Calculated properties

rhombohedral TiVMo$_{2}$O$_{6}$ (R3) (uniaxial strain ∥ [0001]: +2%) was studied in GGA-PBEsol (remark: doubtful), where its spin polarisation near the Fermi level equals -35.86 %, its energy relative to the unstrained cell equals 3.179 meV/atom and its uniaxial stress, positive in tension equals 5.070 GPa.
orthorhombic copper(II) chromate (CuCrO$_{4}$) (Cmcm) (uniaxial strain ∥ [100]: +1.6%) was studied in HLE17, where its spin polarisation near the Fermi level equals -90.80 % and its largest spin moment on one atom equals 0.545 μB.
monoclinic BaV$_{3}$O$_{8}$ (C2/m) was studied in DFT-LDA, where its spin polarisation near the Fermi level equals 76.76 % and its largest spin moment on one atom equals 0.798 μB.
rhombohedral YCoF$_{6}$ (R$\bar{3}$) was studied in GGA-PBEsol, where its spin polarisation near the Fermi level equals -100 % and its largest spin moment on one atom equals 3.128 μB.
Within r²SCAN, orthorhombic Fe$_{2}$AlGe (Fmm2) (opposite spins on successive (001) layers) (remark: doubtful) is found to have a spin polarisation near the Fermi level of -26.90 %.
Within GGA-PBEsol, tetragonal Co$_{2}$Ni$_{3}$ (I4/mmm) (fixed Rh$_{2}$Ni$_{3}$ cell) (remark: doubtful) is found to have a spin polarisation near the Fermi level of -77.49 % and a largest spin moment on one atom of 1.787 μB.
monoclinic HFeOSe (Pm) was studied in revTPSS (remark: doubtful), where its spin polarisation near the Fermi level equals 20.97 %.
Within vdW-DF-cx, Hf4Fe3Rh (P4/mmm) (remark: doubtful) is found to have a spin polarisation near the Fermi level of 49.38 %.
Within AM05, tetragonal La$_{2}$Ni$_{3}$MnPb$_{4}$ (P$\bar{4}$m2) (remark: not the ground state; doubtful) is found to have a spin polarisation near the Fermi level of -6.31 %.
Within r²SCAN, V2Pt6B (Fm-3m) is found to have a spin polarisation near the Fermi level of 95.61 %, a shear modulus (Hill average) of 47.86 GPa, a Young's modulus (Hill average) of 134.7 GPa, an elastic constant C11 of 326.8 GPa, an elastic constant C12 of 199.6 GPa and an elastic constant C44 of 39.50 GPa.
RuAg2Cu3 (P3m1) was studied in MS-PBEl (remark: doubtful), where its spin polarisation near the Fermi level equals 9.24 %.
Within GGA-PBEsol, Sc4FeCo3 (P4/mmm) is found to have a spin polarisation near the Fermi level of -28.68 % and a largest spin moment on one atom of 0.312 μB.
tetragonal EuNiGa$_{6}$ (P4/mmm) was studied in HSE (remark: doubtful), where its spin polarisation near the Fermi level equals -0.32 %.
Within r²SCAN, Fe4Ga5Si3 (C2) is found to have a spin polarisation near the Fermi level of -12.40 % and a largest spin moment on one atom of 1.407 μB.
Within r²SCAN, NaAu3MnTe4 (P-43m) (on the lattice of NaAu3TiTe4) is found to have a spin polarisation near the Fermi level of 15.28 % and a largest spin moment on one atom of 4.019 μB.
Mn3Sn (Pm-3n) (on the lattice of V3Sn) was studied in GGA-PBEsol, where its spin polarisation near the Fermi level equals 2.28 % and its largest spin moment on one atom equals 2.360 μB. Measurements on unstrained Mn3Sn (phase not stated) find an ordered moment of 3 μB (for Mn, approximate, non-collinear 120 degree order).
tetragonal FeCo$_{3}$Al$_{2}$ (P4/mmm) was studied in r²SCAN (remark: doubtful), where its spin polarisation near the Fermi level equals 10.46 %.
monoclinic VSn$_{2}$S$_{3}$Te$_{2}$Se (Cm) (fixed TaSn$_{2}$S$_{3}$Te$_{2}$Se cell) was studied in rev-vdW-DF2, where its spin polarisation near the Fermi level equals 52.26 % and its largest spin moment on one atom equals 1.001 μB.
Within r2SCAN+rVV10, Hf2TaVS8 (P3m1) (on the lattice of Hf2TaZrS8) is found to have a spin polarisation near the Fermi level of 49.18 % and a largest spin moment on one atom of 1.354 μB.
monoclinic RhAgP$_{2}$O$_{8}$ (C2/m) ((001) in-plane biaxial strain of +3%) was studied in r²SCAN, where its spin polarisation near the Fermi level equals -21.58 %, its largest spin moment on one atom equals 0.442 μB and its mean in-plane stress, positive in tension equals 5.163 GPa.
trigonal NiCoAl$_{4}$ (P3m1) was studied in r²SCAN, where its spin polarisation near the Fermi level equals -15.85 % and its largest spin moment on one atom equals 1.031 μB.
Within GGA-PBEsol, tetragonal MnCu$_{4}$Al$_{5}$ (P4/mmm) ((100) in-plane biaxial strain of -0.75%) is found to have a spin polarisation near the Fermi level of -39.27 %, a largest spin moment on one atom of 1.074 μB and a mean in-plane stress, positive in tension of -1.226 GPa.
tetragonal RhNi$_{5}$Cu$_{4}$ (P4/mmm) was studied in DFT-LDA (remark: doubtful), where its spin polarisation near the Fermi level equals -12.81 %.
orthorhombic VSe$_{5}$ (Cmcm) (ferromagnetic configuration) was studied in rev-vdW-DF2, where its spin polarisation near the Fermi level equals 59.49 % and its largest spin moment on one atom equals 1.066 μB.
tetragonal Cr$_{4}$MgGa (P4/nmm) (fixed Cr$_{4}$AlGa cell) was studied in r²SCAN (remark: doubtful), where its spin polarisation near the Fermi level equals 10.23 %, its largest spin moment on one atom equals 2.447 μB, its Poisson's ratio (Hill average) equals 0.243, its longitudinal speed of sound in a polycrystal equals 7.148 km/s, its transverse speed of sound in a polycrystal equals 4.166 km/s and its elastic Debye temperature equals 596.1 K.
Within HISS, cubic Mo$_{3}$Fe (Pm$\bar{3}$n) (remark: doubtful) is found to have a spin polarisation near the Fermi level of 22.02 %.
cubic SrMn$_{7}$O$_{12}$ ((001) in-plane biaxial strain of -1%) was studied in GGA-PBEsol (remark: doubtful: two programs disagree under PBEsol), where its spin polarisation near the Fermi level equals -1.37 %.
Within GGA-PBEsol, orthorhombic MnCr$_{6}$Al$_{6}$ (Immm) (fixed MnCr$_{6}$Ga$_{6}$ cell) (remark: doubtful) is found to have a spin polarisation near the Fermi level of 8.42 %.
CrP (I41md) (on the lattice of VP) was studied in SOGGA11 (remark: doubtful), where its spin polarisation near the Fermi level equals 11.04 %.
Within GGA-PBEsol, tetragonal Pd$_{2}$Co$_{3}$Pt$_{2}$Ni (I$\bar{4}$m2) (+1.5% biaxial strain in (100), no Poisson relaxation) is found to have a spin polarisation near the Fermi level of -66.89 %, a largest spin moment on one atom of 1.956 μB, an energy relative to the unstrained cell of 8.821 meV/atom and a mean in-plane stress, positive in tension of 6.948 GPa.
CoPt7 (Fm-3m) (-1% biaxial strain in the (001) plane) was studied in GGA-PBEsol, where its spin polarisation near the Fermi level equals -33.13 %, its largest spin moment on one atom equals 2.061 μB, its magnetocrystalline anisotropy per volume (positive for an easy axis) equals 0.301 MJ/m³, its orbital moment of the most magnetic element equals 0.024 μB, its energy relative to the unstrained cell equals 3.224 meV/atom and its mean in-plane stress, positive in tension equals -3.584 GPa.
Within r²SCAN, Cs2KVBr6 (Fm-3m) (spins ferromagnetic) is found to have a spin polarisation near the Fermi level of 99.96 % and a largest spin moment on one atom of 1.963 μB.